Compound  Space group  System  Method  Remark  ¹⁷O principal hyperfine coupling constant (smallest in magnitude) [MHz]  ¹⁷O A-tensor eigenvalue of intermediate magnitude [MHz]  Principal component of A(¹⁷O) with the largest absolute value [MHz]  Core spin-polarisation contribution to A_iso(¹⁷O) [MHz]
monoclinic HfO2  -  Fe at an interstitial site, charge -1, spin 1/2, about C1 symmetry, nucleus: O with 1 Fe at 2.02 Å and 3 Hf at 2.11 to 2.15 Å, 2.02 Å from the atom with the most spin  HSE06  -  -10.8  -13.9  -19.3  2.24
quartz (O2Si)  No. 154  N-for-O substitution adjacent to a Sn-for-Si substitution, charge 0, spin 1/2, about C1 symmetry, nucleus: O with 1 Si at 1.60 Å and 1 Sn at 1.92 Å, 3.12 Å from the atom with the most spin  HSE06  -  -2.12  -2.17  -7.82  1.27
α-Al2O3  R-3c  Cl on O's site next to interstitial H, charge +1, spin 1/2, about C1 symmetry, nucleus: O with 4 Al at 1.86 to 2.00 Å and 1 H at 2.04 Å, 2.04 Å from the atom with the most spin, mean of 2 alike  HSE06  this charge is never the stable one  -31.0  -31.1  -61.8  7.65